Calculated properties

compound; symmetry; case; method; result
orthorhombic MnFeNi6; Cmmm, no. 65; (001) in-plane biaxial strain of -1.5%; PBEsol; "longest distance from Mn to its first shell of neighbours 2.492 Å; strain normal to the (001) plane 1.660 %"
orthorhombic dicobalt germanide; Pnma, no. 62; uniaxial [100] strain of -0.75%; PET-OMat-S (machine-learned potential); "energy relative to the unstrained cell 0.446 meV/atom; uniaxial stress, positive in tension -1.658 GPa"
VWMo2S8; P3m1; -; PBE; "density of states within about 0.4 eV of the Fermi level 0.144 states/eV per atom; spin polarisation near the Fermi level -26.35 %; largest spin moment on one atom 1.018 μB"
trigonal MnFe2Pt; P3m1, no. 156; -; SCAN; "density of states within about 0.2 eV of the Fermi level 0.904 states/eV per atom; mean Fermi velocity 3.067 10⁵ m/s; spin polarisation near the Fermi level -62.96 %; largest spin moment on one atom 3.569 μB"